First-principles data

crystal & space group & system & functional & remark & result \\
\hline
Sc$_2$SeS$_2$ & Immm & Mg at the Sc position & r²SCAN with HSE06 band edges & further charges may be stable & (-1/0) charge transition level above the VBM 0.19 eV; (-1/0) charge transition level below the CBM 1.93 eV \\
Rb$_4$Th$_2$(P$_2$Se$_6$)$_3$ & P$\bar{1}$ & vacancy on the Se sublattice, 2i Wyckoff site with reduced coordinates (0.27, 0.03, 0.98) & r²SCAN+rVV10 with HSE06 band edges & further charges may be stable; From another starting structure this defect rearranged the whole cell, so a lower form exists, its energies are upper limits, and its levels may be wrong & (0/+1) charge transition level above the VBM 0.23 eV; (0/+1) charge transition level below the CBM 2.10 eV \\